amorphous InGaZnO4 (cooled at 270 K/ps), O atom (bonded to 1 In, 1 Ga and 1 Zn at 1.80 to 2.18 Å), defect-free, quenched sample 2; r2SCAN with semicore states (remark: such values missed their lab check; a learned potential made the glass); nuclear quadrupole coupling constant C_Q of ¹⁷O: 4.77 MHz
amorphous phase of In-Ga-Zn-O with 3:2:1 cation stoichiometry, O atom (bonded to 1 In and 2 Ga; 3.62 Å from the defect) at an O vacancy holding two H (charge 0; as two H on metals; the missing O was bonded to 2 In and 1 Zn; nearest metals In at 2.0 Å, Zn at 2.3 Å, In at 2.4 Å, Ga at 2.8 Å and Ga at 3.4 Å); HSE06 on r2SCAN geometries (remark: such values missed their lab check; a learned potential made the glass); nuclear quadrupole coupling constant C_Q of ¹⁷O: 5.78 MHz
amorphous phase of In-Ga-Zn-O with 4:2:3 cation stoichiometry, O atom (bonded to 1 In, 1 Ga and 1 Zn; 1.77 Å from the defect) at interstitial H (charge +1; as a hydroxyl; nearest metals Ga at 2.3 Å, Zn at 2.4 Å, Ga at 2.8 Å, In at 3.1 Å and Zn at 3.2 Å); LAK on r2SCAN geometries (remark: such values missed their lab check; a learned potential made the glass; the sign means little, as η is near 1); nuclear quadrupole coupling constant C_Q of ¹⁷O: -3.55 MHz
amorphous phase of In-Ga-Zn-O with 3:1:2 cation stoichiometry, O atom (bonded to 3 In, 1 Ga and 1 Zn; to 2 In and 1 Ga without the defect; 3.64 Å from the defect) at interstitial H (charge -1; as H on metal; nearest metals Ga at 1.7 Å, In at 1.9 Å, Zn at 2.2 Å, Ga at 3.0 Å and In at 3.4 Å); r²SCAN (remark: such values missed their lab check; a learned potential made the glass; the structure isn't a minimum in HSE06; usually not the lowest form at this charge; the sign means little, as η is near 1); nuclear quadrupole coupling constant C_Q of ¹⁷O: 1.79 MHz; electric-field-gradient (EFG) asymmetry η: 0.99
amorphous GaZnO_x (Ga/Zn = 1/5), O atom (bonded to 4 Zn at 1.95 to 2.02 Å) (the higher in coupling of 2 such), defect-free, quenched sample 1; LAK on r2SCAN geometries (remark: such values missed their lab check; a learned potential made the glass); nuclear quadrupole coupling constant C_Q of ¹⁷O: 1.81 MHz
amorphous InGaO_x (In/Ga = 2/1), O atom (bonded to 2 In and 1 Ga at 1.81 to 2.18 Å), defect-free, quenched sample 1; r²SCAN (remark: such values missed their lab check; a learned potential made the glass); nuclear quadrupole coupling constant C_Q of ¹⁷O: 4.95 MHz; electric-field-gradient (EFG) asymmetry η: 0.42
amorphous phase of In-Ga-Zn-O with 2:1:1 cation stoichiometry, O atom (bonded to 2 In and 2 Ga; 2.95 Å from the defect) at an O vacancy (charge 0; the missing O was bonded to 2 Ga and 1 Zn; nearest metals Ga at 1.4 Å, Ga at 1.5 Å, Zn at 2.1 Å, Ga at 2.8 Å and Ga at 3.7 Å); HSE06 on r2SCAN geometries (remark: such values missed their lab check; a learned potential made the glass); nuclear quadrupole coupling constant C_Q of ¹⁷O: 1.41 MHz
amorphous InZnO_x (In/Zn = 5/1), O atom (bonded to 3 In and 1 Zn at 2.01 to 2.27 Å), defect-free, quenched sample 2; r2SCAN with semicore states (remark: such values missed their lab check; a learned potential made the glass); nuclear quadrupole coupling constant C_Q of ¹⁷O: 5.20 MHz
amorphous phase of In-Ga-Zn-O with 4:1:1 cation stoichiometry, O atom (bonded to 3 In and 1 Ga at 1.92 to 2.35 Å), defect-free, quenched sample 4; r2SCAN with semicore states (remark: such values missed their lab check; a learned potential made the glass; the sign means little, as η is near 1); nuclear quadrupole coupling constant C_Q of ¹⁷O: 3.22 MHz
amorphous InZnO_x (In/Zn = 1/3), O atom (neighbours In at 2.10 Å (which has 5 O), Zn at 2.14 Å (4 O), In at 2.16 Å (5 O), In at 2.20 Å (6 O); 2.87 Å from the defect) at an O vacancy holding one H (charge +1; as H on metal; the missing O was bonded to 2 In and 2 Zn; nearest metals In at 2.1 Å, Zn at 2.2 Å, In at 2.5 Å, Zn at 2.7 Å and Zn at 2.7 Å); HSE06 on r2SCAN geometries (remark: such values missed their lab check; a learned potential made the glass); nuclear quadrupole coupling constant C_Q of ¹⁷O: 3.53 MHz; electric-field-gradient (EFG) asymmetry η: 0.58
amorphous phase of In-Ga-Zn-O with 1:3:6 cation stoichiometry, O atom (bonded to 1 In, 1 Ga and 1 Zn; 3.16 Å from the defect) at an O vacancy (charge 0; the missing O was bonded to 4 Zn; nearest metals Zn at 1.6 Å, Zn at 1.7 Å, Zn at 1.8 Å, Zn at 1.9 Å and Zn at 2.7 Å); LAK on r2SCAN geometries (remark: such values missed their lab check; a learned potential made the glass); nuclear quadrupole coupling constant C_Q of ¹⁷O: 3.67 MHz
amorphous phase of In-Ga-Zn-O with 2:1:3 cation stoichiometry, O atom (bonded to 1 Ga and 3 Zn at 1.97 to 2.06 Å), defect-free, quenched sample 2; LAK on r2SCAN geometries (remark: such values missed their lab check; a learned potential made the glass); nuclear quadrupole coupling constant C_Q of ¹⁷O: 3.42 MHz
amorphous In-Ga-Zn oxide (In:Ga:Zn = 1:3:2), O atom (bonded to 1 In and 2 Zn; 2.91 Å from the defect) at interstitial H (charge -1; as H on metal; nearest metals Zn at 1.7 Å, Zn at 2.1 Å, Ga at 2.5 Å, In at 3.2 Å and Zn at 3.4 Å); r²SCAN (remark: such values missed their lab check; a learned potential made the glass; usually not the lowest form at this charge); nuclear quadrupole coupling constant C_Q of ¹⁷O: 5.47 MHz; electric-field-gradient (EFG) asymmetry η: 0.49
glassy In₂O₃, O atom (bonded to 4 In at 2.14 to 2.26 Å), defect-free, quenched sample 3; LAK on r2SCAN geometries (remark: such values missed their lab check; a learned potential made the glass); nuclear quadrupole coupling constant C_Q of ¹⁷O: -2.07 MHz
amorphous phase of In-Ga-Zn-O with 2:2:1 cation stoichiometry, O atom (bonded to 2 In, 1 Ga and 1 Zn at 1.92 to 2.27 Å), defect-free, quenched sample 7; r2SCAN with semicore states (remark: such values missed their lab check; a learned potential made the glass); nuclear quadrupole coupling constant C_Q of ¹⁷O: 1.99 MHz
amorphous Ga-Zn oxide (Ga:Zn = 1:2), O atom (bonded to 1 Ga and 2 Zn at 1.82 to 1.92 Å), defect-free, quenched sample 1; HSE06 on r2SCAN geometries (remark: such values missed their lab check; a learned potential made the glass); nuclear quadrupole coupling constant C_Q of ¹⁷O: 5.14 MHz
amorphous InZnO_x (In/Zn = 1/2), O atom (bonded to 2 In and 2 Zn; 3.37 Å from the defect) at an O vacancy (charge 0; the missing O was bonded to 2 In and 2 Zn; nearest metals In at 1.5 Å, Zn at 1.9 Å, In at 2.6 Å, Zn at 3.0 Å and Zn at 3.0 Å); r²SCAN (remark: such values missed their lab check; a learned potential made the glass); nuclear quadrupole coupling constant C_Q of ¹⁷O: 2.49 MHz; electric-field-gradient (EFG) asymmetry η: 0.86
amorphous Ga2O3, O atom (bonded to 3 Ga; 2.66 Å from the defect) at an O vacancy holding one H (charge +1; as H on metal; the missing O was bonded to 3 Ga; nearest metals Ga at 1.8 Å, Ga at 2.0 Å, Ga at 2.9 Å, Ga at 3.0 Å and Ga at 3.4 Å); HSE06 on r2SCAN geometries (remark: such values missed their lab check; a learned potential made the glass); nuclear quadrupole coupling constant C_Q of ¹⁷O: 6.92 MHz
amorphous phase of In-Ga-Zn-O with 5:1:3 cation stoichiometry, O atom (bonded to 3 In and 1 Zn; 2.84 Å from the defect) at an O vacancy holding two H (charge 0; as two H on metals; the missing O was bonded to 2 In and 1 Zn; nearest metals In at 2.1 Å, In at 2.1 Å, Zn at 2.2 Å, In at 3.2 Å and Zn at 3.2 Å); HSE06 on r2SCAN geometries (remark: such values missed their lab check; a learned potential made the glass); nuclear quadrupole coupling constant C_Q of ¹⁷O: -2.33 MHz
amorphous phase of In-Ga-Zn-O with 5:1:6 cation stoichiometry, O atom (bonded to 2 In and 2 Zn; 3.76 Å from the defect) at an O vacancy holding two H (charge +2; as one H on metal and a hydroxyl; the missing O was bonded to 1 In and 3 Zn; nearest metals Zn at 1.8 Å, In at 2.0 Å, Zn at 2.4 Å, Zn at 2.4 Å and In at 3.6 Å); HSE06 on r2SCAN geometries (remark: such values missed their lab check; a learned potential made the glass; includes a lasting rearrangement of the glass); nuclear quadrupole coupling constant C_Q of ¹⁷O: -2.93 MHz
amorphous In-Ga-Zn oxide (In:Ga:Zn = 2:1:2), O atom (neighbours Zn at 1.98 Å (which has 4 O), Zn at 2.03 Å (5 O), In at 2.15 Å (6 O), In at 2.23 Å (5 O); 2.99 Å from the defect) at interstitial H (charge -1; as H on metal; nearest metals Zn at 1.8 Å, In at 1.8 Å, Zn at 3.0 Å, Ga at 3.0 Å and In at 3.0 Å); r²SCAN (remark: such values missed their lab check; a learned potential made the glass; usually not the lowest form at this charge; includes a lasting rearrangement of the glass); nuclear quadrupole coupling constant C_Q of ¹⁷O: 2.04 MHz; electric-field-gradient (EFG) asymmetry η: 0.70
amorphous In-Ga oxide (In:Ga = 1:1), O atom (bonded to 4 In at 2.07 to 2.36 Å), defect-free, quenched sample 4; HSE06 on r2SCAN geometries (remark: such values missed their lab check; a learned potential made the glass); nuclear quadrupole coupling constant C_Q of ¹⁷O: -3.47 MHz
amorphous InGaO_x (In/Ga = 3/1), O atom (bonded to 2 In and 1 Ga; 1.65 Å from the defect) at interstitial H (charge -1; as a hydroxyl; nearest metals In at 2.6 Å, In at 2.6 Å, In at 2.7 Å, Ga at 2.8 Å and Ga at 2.9 Å); r²SCAN (remark: such values missed their lab check; a learned potential made the glass; it may ionize in a larger cell; metals trap two of the electrons, and in HSE06 such forms are almost never as stable as charge +1); nuclear quadrupole coupling constant C_Q of ¹⁷O: 3.33 MHz; electric-field-gradient (EFG) asymmetry η: 0.60